Relaxed structures from a DFT study of a Ga dangling bond (backed by three N) near the interface of SiO2 on the polar faces of Al0.25Ga0.75N

They can include metastable forms and reference structures, such as a clean host or a free molecule. Learned potentials proposed many of the starting structures, and made any amorphous part.

A reaction's end (Al20Ga59H8N76O73Si33, net moment 1 μB), relaxed in r2SCAN:
269
Lattice="11.4786 0 0 -0.4415 11.4701 0 0.8757 -0.6175 24.9292" pbc="T T T"
N 2.25 8.843 0.425
N 8.446 7.183 0.485
N 4.571 11.059 0.565
N 9.351 4.159 0.66
N 6.195 4.896 0.725
N 3.247 5.719 0.693
N 0.109 6.448 0.674
N 5.378 7.931 0.661
N 1.822 0.414 0.847
N 7.172 1.904 0.847
N 0.983 3.395 0.824
N 10.704 9.564 0.82
N 7.732 10.321 0.816
N 10.322 1.137 0.911
N 4.081 2.7 0.939
Ga 7.981 5.408 1.238
Ga 1.87 7.032 1.239
Ga 10.244 7.714 1.213
Ga 4.045 9.296 1.193
Ga 6.74 0.085 1.326
Ga 3.69 0.849 1.285
Ga 11.103 4.701 1.311
Ga 7.167 8.516 1.292
Al 0.999 10.066 1.262
Al 0.542 1.659 1.44
Ga 8.959 2.395 1.382
Ga 2.733 3.979 1.403
Al 4.97 6.175 1.353
Al 9.433 10.856 1.408
Ga 5.859 3.172 1.48
N 7.977 5.45 3.222
N 1.917 7.014 3.226
N 10.218 7.723 3.189
N 7.1 8.486 3.236
N 4.05 9.226 3.195
N 1.044 9.986 3.178
N 6.715 0.091 3.276
N 3.669 0.856 3.262
N 0.572 1.649 3.303
N 8.914 2.41 3.325
N 2.751 4.001 3.336
N 11.113 4.692 3.256
N 4.951 6.22 3.253
N 9.386 10.797 3.282
N 5.851 3.209 3.391
Ga 0.108 6.483 3.846
Al 5.365 7.988 3.845
Ga 10.723 9.503 3.837
Ga 1.893 0.329 3.856
Ga 10.264 1.128 3.898
Ga 7.15 1.877 3.944
Ga 4.063 2.658 3.923
Ga 0.975 3.444 3.924
Ga 9.336 4.213 3.901
Al 6.26 4.978 3.902
Al 3.207 5.75 3.884
Ga 8.457 7.224 3.867
Al 2.325 8.76 3.853
Ga 7.601 10.276 3.887
Ga 4.514 11.021 3.892
N 1.874 0.339 5.806
N 10.251 1.118 5.83
N 9.381 4.219 5.847
N 6.258 4.974 5.798
N 3.172 5.757 5.784
N 0.125 6.451 5.816
N 8.456 7.245 5.818
N 5.348 8.025 5.756
N 2.341 8.738 5.776
N 10.708 9.512 5.785
N 7.553 10.31 5.841
N 7.125 1.842 5.88
N 4.05 2.653 5.864
N 0.936 3.454 5.856
N 4.532 11.006 5.861
Ga 0.546 1.632 6.429
Ga 8.915 2.404 6.429
Ga 2.722 3.968 6.445
Al 11.12 4.704 6.434
Al 1.866 6.982 6.391
Ga 10.239 7.733 6.423
Al 4.072 9.25 6.429
Ga 0.995 10.02 6.423
Ga 9.36 10.786 6.404
Al 6.699 0.089 6.454
Ga 3.64 0.846 6.451
Ga 5.832 3.189 6.473
Ga 8.013 5.463 6.492
Ga 4.942 6.246 6.493
Ga 7.109 8.506 6.466
N 6.687 0.108 8.349
N 8.906 2.393 8.348
N 11.117 4.676 8.318
N 1.865 6.958 8.279
N 4.101 9.219 8.344
N 9.352 10.779 8.338
N 3.606 0.888 8.417
N 0.569 1.589 8.37
N 5.796 3.226 8.431
N 2.752 3.927 8.385
N 7.962 5.437 8.444
N 10.202 7.751 8.366
N 7.065 8.48 8.43
N 0.991 10.074 8.396
N 4.986 6.241 8.486
Al 1.868 0.369 8.949
Ga 10.233 1.108 8.935
Al 4.053 2.684 8.936
Ga 0.078 6.474 8.937
Ga 2.311 8.721 8.926
Ga 7.142 1.907 9.004
Ga 0.969 3.401 9.002
Ga 9.349 4.172 8.997
Ga 10.667 9.524 8.985
Ga 7.579 10.281 8.971
Ga 4.497 11.021 8.991
Al 6.25 4.95 9.123
Ga 3.186 5.709 9.06
Ga 8.438 7.23 9.069
Al 5.356 8.001 9.129
N 10.229 1.122 10.841
N 4.028 2.698 10.796
N 11.567 6.497 10.839
N 1.873 0.376 10.894
N 7.201 1.907 10.946
N 0.935 3.316 10.95
N 9.364 4.106 10.917
N 2.273 8.682 10.867
N 7.603 10.293 10.887
N 3.129 5.732 11.024
N 8.445 7.228 11.011
N 10.681 9.561 10.979
N 4.459 10.999 10.99
N 6.255 4.927 11.088
N 5.287 8.069 11.107
Ga 3.675 0.934 11.319
Ga 1.011 10.031 11.293
Ga 6.711 0.12 11.511
Al 0.476 1.555 11.499
Al 8.958 2.367 11.537
Ga 11.135 4.688 11.459
Al 1.781 6.953 11.479
Ga 9.337 10.841 11.495
Ga 5.781 3.081 11.595
Ga 2.692 3.896 11.646
Ga 8.095 5.405 11.665
Ga 10.233 7.724 11.668
Ga 7.146 8.539 11.658
Al 3.89 9.295 11.685
Ga 4.911 6.218 11.78
O 11.703 0.983 13.122
O 5.24 2.13 13.11
O 9.29 2.155 13.233
H 2.721 3.772 13.172
O 11.349 5.108 13.232
H 10.379 7.887 13.188
O 2.965 9.495 13.218
O 6.902 -0.089 13.275
O 8.674 5.285 13.388
N 1.514 6.865 13.373
O 7.518 8.915 13.421
O 4.994 6.159 13.624
O 9.079 11.056 13.663
Si 10.297 1.101 13.916
H 0.797 7.379 13.883
H 1.925 6.167 13.999
Si 7.502 10.412 14.002
Si 10.057 5.228 14.197
Si 5.35 2.368 14.704
Si 3.172 9.293 14.827
O 6.472 3.548 14.903
Si 4.322 6.356 15.072
O 3.537 7.761 15.119
O 4.401 10.265 15.112
O 3.845 2.735 15.199
O 10.211 3.994 15.224
O 3.098 5.255 15.243
O 10.166 6.547 15.182
O 10.686 1.464 15.446
O 5.832 1.146 15.643
O 7.023 10.508 15.55
O 1.245 3.265 15.655
Si 2.784 3.762 15.835
O 1.88 9.565 15.795
Si 5.525 11.042 15.949
Si 11.158 2.944 15.98
O 7.92 5.537 16.03
Si 7.271 4.033 16.219
O 5.299 6.386 16.386
Si 9.075 6.667 16.365
O 8.711 8.253 16.576
O 10.934 9.716 16.708
O 8.297 2.926 16.802
Si 1.003 9.443 17.167
O 3.068 3.841 17.402
O 6.149 4.166 17.391
Si 9.498 9.406 17.424
O 5.171 10.686 17.472
O 10.786 3.033 17.565
O 8.585 10.717 17.743
Si 5.767 5.684 17.796
O 9.644 6.216 17.815
O 1.099 7.987 17.933
Si 9.252 2.928 18.126
O 1.51 10.585 18.223
O 7.082 6.26 18.598
Si 3.215 4.661 18.766
O 4.508 5.646 18.796
O 1.926 5.614 18.945
O 9.927 8.905 18.91
Si 5.505 -0.359 19.02
O 9.104 1.571 18.969
Si 8.608 5.77 18.986
Si 8.561 0.062 19.095
O 8.786 4.157 19.092
O 4.543 0.946 19.161
Si 1.462 7.123 19.285
O 6.995 0.105 19.396
Si 1.75 -0.324 19.745
O 3.424 3.484 19.836
O 4.558 9.787 19.836
O 2.124 1.237 19.933
O 2.691 7.893 19.993
Si 3.606 1.905 20.094
Si 10.048 9.834 20.243
O 11.263 10.885 20.174
O 11.7 6.888 20.326
O 9.048 6.481 20.359
O 8.742 10.759 20.379
Si 3.346 9.175 20.73
O 2.233 10.348 20.802
Si 10.319 7.128 21.125
O 10.203 8.722 21.382
O 4.311 1.932 21.54
O 5.745 -0.243 22.085
O 3.651 8.704 22.262
Si 5.216 1.17 22.611
O 10.176 6.473 22.638
O 6.148 8.635 23.129
O 5.32 4.184 23.211
O 1.545 7.311 23.2
O 8.752 4.113 23.347
O 11.47 4.24 23.267
O 2.721 4.712 23.31
O 6.419 1.937 23.386
O 10.143 1.911 23.361
O 7.392 6.26 23.375
O 8.16 -0.558 23.546
O 1.508 0.887 23.471
O 4.663 6.607 23.507
O 8.724 8.335 23.526
Si 2.666 8.394 23.534
Ga 5.977 10.366 23.512
Ga 1.15 5.574 23.649
O 1.947 9.867 23.646
O 10.298 10.362 23.605
O 4.09 0.65 23.739
Ga 6.991 3.726 23.711
Si 8.948 6.753 23.674
Si 10.172 3.457 23.772
Si 4.172 5.078 23.818
Si 6.131 7.234 23.811
Ga 11.241 0.603 23.86
Si 2.669 -0.053 24.016
Si 8.824 9.862 23.974
H 1.886 2.764 24.727
H 11.526 9.04 24.728
H 8.005 1.261 24.75
H 5.053 2.132 24.856

A reaction's end (Al20Ga59H8N76O73Si33, net moment 1 μB), relaxed in r2SCAN:
269
Lattice="11.4786 0 0 -0.4415 11.4701 0 0.8757 -0.6175 24.9292" pbc="T T T"
N 2.256 8.835 0.432
N 8.455 7.175 0.478
N 4.578 11.05 0.568
N 9.358 4.152 0.663
N 6.2 4.89 0.731
N 3.252 5.712 0.7
N 0.117 6.442 0.678
N 5.383 7.922 0.665
N 0.989 3.389 0.829
N 10.71 9.557 0.822
N 7.737 10.312 0.813
N 1.826 0.405 0.851
N 10.328 1.131 0.91
N 7.177 1.896 0.85
N 4.083 2.695 0.947
Ga 7.988 5.403 1.236
Ga 1.876 7.025 1.246
Ga 10.25 7.707 1.214
Ga 4.051 9.288 1.2
Ga 6.747 0.076 1.328
Ga 3.694 0.842 1.286
Ga 11.109 4.696 1.315
Ga 7.174 8.507 1.289
Al 1.003 10.059 1.268
Al 0.546 1.652 1.441
Ga 8.964 2.387 1.382
Ga 2.737 3.974 1.414
Al 4.974 6.168 1.36
Al 9.438 10.85 1.408
Ga 5.863 3.164 1.484
N 7.979 5.445 3.221
N 1.921 7.01 3.232
N 10.222 7.717 3.191
N 7.102 8.481 3.235
N 4.052 9.221 3.199
N 1.047 9.98 3.182
N 6.716 0.085 3.278
N 3.67 0.85 3.263
N 0.574 1.643 3.303
N 8.917 2.404 3.324
N 2.754 3.998 3.346
N 11.117 4.689 3.261
N 4.952 6.215 3.26
N 9.388 10.793 3.281
N 5.853 3.204 3.395
Al 5.366 7.985 3.849
Ga 10.725 9.5 3.838
Ga 1.895 0.325 3.859
Ga 10.268 1.123 3.9
Ga 7.153 1.871 3.943
Ga 4.065 2.649 3.927
Ga 0.977 3.435 3.927
Ga 9.337 4.208 3.898
Al 6.262 4.973 3.903
Al 3.207 5.748 3.894
Ga 0.114 6.479 3.853
Ga 8.458 7.218 3.864
Al 2.327 8.756 3.861
Ga 7.603 10.271 3.886
Ga 4.514 11.016 3.898
N 1.872 0.335 5.805
N 10.253 1.117 5.832
N 9.38 4.215 5.843
N 6.257 4.97 5.798
N 3.17 5.758 5.799
N 0.132 6.45 5.827
N 8.453 7.24 5.813
N 5.344 8.024 5.761
N 2.341 8.736 5.784
N 10.707 9.51 5.784
N 7.551 10.308 5.839
N 7.125 1.839 5.878
N 4.049 2.644 5.869
N 0.936 3.445 5.858
N 4.527 11.002 5.867
Ga 0.549 1.622 6.441
Ga 8.914 2.4 6.427
Ga 2.722 3.961 6.441
Al 11.12 4.696 6.424
Al 1.87 6.99 6.413
Ga 10.234 7.733 6.415
Al 4.067 9.248 6.442
Ga 0.992 10.019 6.429
Ga 9.358 10.785 6.405
Al 6.694 0.087 6.45
Ga 3.631 0.838 6.466
Ga 5.83 3.184 6.473
Ga 8.013 5.458 6.488
Ga 4.947 6.244 6.493
Ga 7.108 8.504 6.462
N 6.678 0.11 8.341
N 8.901 2.391 8.346
N 11.115 4.666 8.305
N 1.873 6.98 8.321
N 9.346 10.78 8.336
N 3.587 0.879 8.431
N 0.572 1.582 8.384
N 5.789 3.221 8.43
N 2.751 3.924 8.381
N 7.96 5.431 8.438
N 10.192 7.747 8.353
N 7.059 8.477 8.422
N 4.092 9.221 8.364
N 0.981 10.075 8.391
N 4.993 6.24 8.49
Ga 10.23 1.11 8.931
Al 4.046 2.674 8.94
Ga 0.056 6.465 8.897
Al 1.853 0.347 9.004
Ga 7.134 1.903 9.001
Ga 0.968 3.4 8.999
Ga 9.348 4.169 8.992
Ga 3.205 5.692 9.036
Ga 2.297 8.775 8.972
Ga 10.667 9.52 8.992
Ga 7.567 10.281 8.953
Ga 4.493 11.029 9.001
Al 6.253 4.941 9.125
Ga 8.431 7.227 9.062
Al 5.356 8.004 9.136
N 10.221 1.137 10.844
N 4.016 2.697 10.794
N 11.572 6.483 10.81
N 1.848 0.354 10.947
N 7.189 1.907 10.943
N 0.938 3.33 10.94
N 9.37 4.11 10.908
N 2.253 8.732 10.95
N 10.643 9.553 10.942
N 7.574 10.297 10.868
N 3.138 5.731 11.033
N 8.427 7.215 11.004
N 4.457 11.012 10.987
N 6.253 4.914 11.087
N 5.293 8.073 11.114
Al 1.798 6.965 11.209
Ga 3.654 0.933 11.343
Ga 9.312 10.843 11.413
Ga 6.697 0.124 11.518
Al 0.475 1.579 11.494
Al 8.939 2.381 11.524
Ga 11.139 4.685 11.478
Ga 5.763 3.07 11.597
Ga 0.928 10.033 11.58
Ga 2.684 3.886 11.662
Ga 8.096 5.397 11.667
Ga 10.226 7.717 11.677
Ga 7.158 8.543 11.659
Al 3.919 9.318 11.711
Ga 4.93 6.221 11.783
O 5.206 2.074 13.093
O 11.681 1.158 13.157
O 9.201 2.191 13.234
H 2.74 3.741 13.179
O 11.399 5.209 13.202
O 6.925 -0.14 13.275
O 3.181 9.591 13.305
O 8.707 5.276 13.374
O 7.642 8.921 13.405
N 0.45 9.926 13.525
O 5.033 6.128 13.612
O 9.136 11.098 13.646
H 10.928 10.073 13.659
Si 10.253 1.196 13.913
H 0.651 9.019 13.939
Si 7.578 10.415 13.992
H 0.921 10.622 14.097
Si 10.111 5.284 14.16
Si 5.332 2.262 14.698
O 6.463 3.439 14.904
Si 3.315 9.185 14.876
Si 4.271 6.28 15.023
O 3.328 7.592 14.977
O 10.137 6.625 15.121
O 3.837 2.592 15.245
O 10.274 4.065 15.213
O 3.168 5.104 15.221
O 4.702 9.835 15.298
O 10.614 1.509 15.459
O 5.769 0.97 15.557
O 7.189 10.545 15.56
O 1.258 3.18 15.672
Si 2.8 3.666 15.853
O 2.056 9.601 15.867
Si 11.157 2.974 15.986
O 7.901 5.556 15.978
Si 5.655 10.927 15.988
Si 7.262 4.042 16.178
O 5.255 6.446 16.338
Si 9.066 6.69 16.323
O 8.763 8.289 16.593
O 11.038 9.705 16.685
O 8.298 2.962 16.794
Si 1.103 9.433 17.198
O 6.125 4.209 17.329
O 3.048 3.791 17.427
Si 9.59 9.424 17.428
O 5.332 10.709 17.537
O 10.78 3.08 17.568
Si 5.756 5.732 17.731
O 9.636 6.206 17.764
O 8.683 10.738 17.77
O 1.176 7.971 17.94
Si 9.247 2.964 18.123
O 1.569 10.578 18.263
O 7.077 6.298 18.539
O 4.51 5.674 18.744
Si 3.249 4.649 18.76
Si 8.595 5.798 18.947
O 10.051 8.939 18.91
O 9.119 1.604 18.965
O 1.96 5.596 18.987
Si 5.6 -0.369 19.084
Si 8.638 0.077 19.122
O 8.761 4.186 19.088
O 4.632 0.934 19.207
Si 1.501 7.11 19.307
O 7.084 0.081 19.492
Si 1.832 -0.306 19.777
O 3.534 3.496 19.84
O 2.195 1.26 19.921
O 4.625 9.758 19.856
O 2.706 7.906 20.031
Si 3.68 1.915 20.105
O 11.359 10.893 20.239
O 9.048 6.529 20.308
O 11.713 6.874 20.316
Si 10.14 9.848 20.262
O 8.85 10.789 20.398
Si 3.401 9.176 20.755
O 2.334 10.389 20.831
Si 10.327 7.125 21.105
O 10.248 8.716 21.387
O 4.338 1.941 21.571
O 5.754 -0.251 22.096
O 3.681 8.699 22.29
Si 5.233 1.161 22.634
O 10.163 6.451 22.607
O 6.169 8.623 23.133
O 5.327 4.169 23.223
O 1.559 7.302 23.201
O 11.475 4.24 23.271
O 2.73 4.699 23.316
O 6.437 1.924 23.41
O 10.154 1.907 23.359
O 8.759 4.106 23.353
O 7.398 6.25 23.377
O 8.169 -0.568 23.545
O 1.519 0.88 23.473
O 4.672 6.594 23.512
O 8.743 8.327 23.518
Si 2.677 8.386 23.545
Ga 5.986 10.351 23.52
O 1.952 9.858 23.649
O 10.307 10.357 23.606
Ga 7 3.718 23.721
Ga 1.163 5.566 23.653
Si 8.956 6.743 23.663
O 4.102 0.638 23.753
Si 10.181 3.452 23.775
Si 4.179 5.066 23.825
Si 6.139 7.222 23.815
Ga 11.251 0.598 23.859
Si 2.676 -0.063 24.019
Si 8.834 9.853 23.971
H 1.896 2.761 24.733
H 11.533 9.034 24.73
H 8.006 1.254 24.754
H 5.053 2.132 24.865

A reaction's end (Al20Ga59H8N76O73Si33, net moment 1 μB), relaxed in r2SCAN:
269
Lattice="11.4786 0 0 -0.4415 11.4701 0 0.8757 -0.6175 24.9292" pbc="T T T"
N 2.258 8.841 0.432
N 8.457 7.182 0.483
N 4.582 11.057 0.569
N 9.361 4.158 0.665
N 6.204 4.896 0.732
N 3.256 5.719 0.702
N 0.119 6.448 0.681
N 5.386 7.929 0.667
N 7.181 1.903 0.85
N 0.992 3.396 0.83
N 10.714 9.564 0.823
N 7.742 10.319 0.815
N 1.83 0.411 0.852
N 10.332 1.137 0.91
N 4.088 2.703 0.947
Ga 7.991 5.409 1.239
Ga 1.879 7.031 1.247
Ga 10.253 7.714 1.216
Ga 4.054 9.295 1.2
Ga 6.751 0.083 1.328
Ga 3.699 0.85 1.285
Ga 11.112 4.702 1.318
Ga 7.177 8.515 1.292
Al 1.008 10.065 1.27
Al 0.55 1.659 1.441
Ga 8.968 2.394 1.383
Ga 2.741 3.981 1.415
Al 4.978 6.175 1.361
Al 9.442 10.857 1.409
Ga 5.868 3.171 1.484
N 7.984 5.454 3.223
N 1.926 7.019 3.234
N 10.227 7.726 3.193
N 7.108 8.49 3.237
N 4.057 9.23 3.201
N 1.052 9.989 3.183
N 6.722 0.094 3.278
N 3.676 0.86 3.263
N 0.579 1.653 3.303
N 8.923 2.413 3.325
N 2.759 4.007 3.347
N 11.122 4.697 3.263
N 4.957 6.224 3.261
N 9.394 10.802 3.283
N 5.859 3.213 3.396
Al 5.372 7.994 3.85
Ga 10.731 9.509 3.839
Ga 1.901 0.335 3.858
Ga 10.273 1.133 3.9
Ga 7.159 1.88 3.945
Ga 4.071 2.659 3.927
Ga 0.982 3.445 3.929
Ga 9.343 4.217 3.902
Al 6.268 4.982 3.904
Al 3.213 5.758 3.895
Ga 0.119 6.488 3.854
Ga 8.464 7.227 3.867
Al 2.333 8.765 3.862
Ga 7.609 10.28 3.888
Ga 4.521 11.025 3.897
N 1.88 0.348 5.805
N 10.259 1.128 5.832
N 9.387 4.226 5.848
N 6.266 4.981 5.799
N 3.176 5.77 5.8
N 0.138 6.462 5.829
N 8.462 7.251 5.817
N 5.353 8.035 5.763
N 2.348 8.746 5.786
N 10.714 9.522 5.785
N 7.559 10.318 5.841
N 7.133 1.849 5.88
N 4.057 2.658 5.868
N 0.942 3.458 5.859
N 4.536 11.013 5.866
Ga 0.555 1.635 6.439
Ga 8.922 2.411 6.43
Ga 2.729 3.972 6.44
Al 11.127 4.71 6.43
Al 1.875 7 6.416
Ga 10.242 7.745 6.418
Al 4.076 9.26 6.44
Ga 1 10.033 6.427
Ga 9.366 10.796 6.405
Al 6.703 0.097 6.453
Ga 3.641 0.851 6.461
Ga 5.839 3.196 6.473
Ga 8.021 5.47 6.493
Ga 4.955 6.254 6.493
Ga 7.117 8.514 6.466
N 6.69 0.12 8.344
N 11.123 4.685 8.313
N 1.877 6.99 8.325
N 9.356 10.794 8.335
N 3.602 0.895 8.424
N 0.578 1.598 8.381
N 8.911 2.404 8.35
N 5.802 3.235 8.429
N 2.759 3.937 8.379
N 7.97 5.446 8.444
N 10.203 7.764 8.357
N 7.07 8.488 8.427
N 4.103 9.233 8.36
N 0.992 10.094 8.389
N 5.002 6.251 8.49
Ga 10.239 1.12 8.935
Al 4.058 2.69 8.934
Ga 0.061 6.483 8.914
Al 1.867 0.371 8.993
Ga 7.144 1.915 9.002
Ga 0.976 3.415 8.999
Ga 9.357 4.182 8.999
Ga 3.213 5.705 9.035
Ga 2.308 8.788 8.961
Ga 10.678 9.539 8.991
Ga 7.581 10.294 8.96
Ga 4.502 11.041 8.999
Al 6.263 4.955 9.128
Ga 8.445 7.241 9.069
Al 5.365 8.015 9.134
N 10.232 1.142 10.847
N 4.029 2.719 10.787
N 11.571 6.515 10.833
N 1.867 0.39 10.928
N 7.197 1.918 10.946
N 0.944 3.348 10.94
N 9.379 4.12 10.915
N 2.265 8.748 10.933
N 10.662 9.567 10.939
N 7.593 10.307 10.874
N 3.142 5.746 11.031
N 8.46 7.235 11.01
N 4.465 11.023 10.986
N 6.265 4.931 11.092
N 5.302 8.079 11.109
Al 1.807 6.985 11.208
Ga 3.676 0.957 11.343
Ga 9.331 10.848 11.449
Ga 6.71 0.131 11.516
Al 0.483 1.595 11.487
Al 8.949 2.387 11.527
Ga 11.146 4.702 11.489
Ga 0.952 10.066 11.533
Ga 5.773 3.084 11.597
Ga 2.692 3.901 11.659
Ga 8.112 5.414 11.674
Ga 10.24 7.756 11.666
Ga 7.166 8.55 11.653
Al 3.929 9.325 11.704
Ga 4.935 6.231 11.788
O 5.192 2.067 13.081
O 11.681 1.16 13.154
O 9.205 2.178 13.235
H 2.749 3.75 13.176
O 11.405 5.177 13.222
H 10.468 7.868 13.182
O 6.911 -0.139 13.275
O 3.172 9.56 13.298
O 8.719 5.295 13.38
O 7.609 8.912 13.406
N 0.626 10.168 13.464
O 5.013 6.128 13.617
O 9.12 11.085 13.628
Si 10.246 1.167 13.913
H 11.479 9.557 13.991
Si 7.56 10.407 13.988
H 0.96 10.932 14.044
Si 10.117 5.256 14.179
Si 5.314 2.245 14.69
O 6.448 3.418 14.905
Si 3.27 9.164 14.877
Si 4.255 6.267 15.033
O 3.308 7.574 15.002
O 3.814 2.571 15.23
O 10.247 4.006 15.2
O 3.158 5.084 15.226
O 10.156 6.559 15.184
O 4.654 9.83 15.3
O 5.745 0.953 15.549
O 10.613 1.464 15.461
O 7.16 10.525 15.554
O 1.242 3.156 15.673
O 2.004 9.591 15.848
Si 2.784 3.645 15.851
Si 11.142 2.937 15.987
O 7.888 5.519 15.995
Si 5.625 10.909 15.982
Si 7.243 4.01 16.187
O 5.244 6.421 16.346
Si 9.055 6.647 16.35
O 8.735 8.245 16.6
O 10.995 9.681 16.674
O 8.275 2.925 16.805
Si 1.062 9.416 17.185
O 6.102 4.177 17.333
O 3.036 3.759 17.425
Si 9.553 9.392 17.426
O 5.312 10.697 17.533
O 10.761 3.05 17.568
Si 5.737 5.701 17.739
O 9.614 6.174 17.797
O 8.641 10.701 17.77
O 1.147 7.96 17.935
Si 9.229 2.931 18.129
O 1.526 10.567 18.247
O 7.055 6.257 18.559
O 4.486 5.645 18.747
Si 3.221 4.626 18.755
O 10.027 8.913 18.906
O 9.111 1.567 18.967
O 1.932 5.578 18.962
Si 8.572 5.76 18.972
Si 5.573 -0.379 19.078
Si 8.608 0.048 19.122
O 8.741 4.147 19.102
O 4.601 0.921 19.199
Si 1.48 7.091 19.294
O 7.054 0.075 19.491
Si 1.798 -0.327 19.766
O 3.489 3.478 19.845
O 2.17 1.235 19.927
O 4.599 9.749 19.85
O 2.694 7.876 20.018
Si 3.653 1.898 20.105
O 11.322 10.883 20.228
O 9.03 6.493 20.332
O 11.698 6.854 20.313
Si 10.113 9.826 20.256
O 8.812 10.752 20.397
Si 3.376 9.153 20.742
O 2.293 10.352 20.814
Si 10.316 7.106 21.108
O 10.234 8.698 21.383
O 4.328 1.932 21.564
O 5.749 -0.251 22.097
O 3.669 8.687 22.278
Si 5.231 1.163 22.629
O 10.164 6.448 22.618
O 6.164 8.628 23.134
O 5.327 4.171 23.225
O 1.55 7.309 23.209
O 11.479 4.24 23.273
O 2.73 4.707 23.319
O 6.437 1.928 23.401
O 10.155 1.91 23.363
O 8.76 4.107 23.355
O 7.399 6.254 23.381
O 8.171 -0.564 23.546
O 1.521 0.885 23.474
O 4.674 6.598 23.514
O 8.742 8.33 23.522
Si 2.675 8.389 23.543
Ga 5.989 10.357 23.519
O 1.96 9.865 23.647
O 10.31 10.359 23.604
Ga 7.001 3.721 23.72
Ga 1.161 5.571 23.656
Si 8.956 6.747 23.669
O 4.104 0.646 23.756
Si 10.183 3.455 23.777
Si 4.181 5.072 23.828
Si 6.14 7.228 23.817
Ga 11.253 0.601 23.859
Si 2.68 -0.057 24.021
Si 8.837 9.857 23.972
H 1.899 2.769 24.734
H 11.537 9.039 24.731
H 8.011 1.261 24.754
H 5.057 2.14 24.864
